Task: estimate the HSE06 ΔSCF on r²SCAN+rVV10 geometries result for a surface Al atom (bonded to 3 O, and to C of the adsorbate; 0.7 Å above the adsorbate-free surface's top heavy atom) beside reacted SiMe3(OH) (split into C2H7OSi (on Al and O) and CH3 (on Al)) on bare α-Al2O3(0001) (coverage 0.73 per nm²) (remark: its lab check passed, but had no case like this; its calibration, in a metal, may not carry over; other products may be lower).
Answer: core-level Al 2p3/2 binding energy (from the vacuum level of the adsorbate-free surface, calibrated to one measured line) 77.93 eV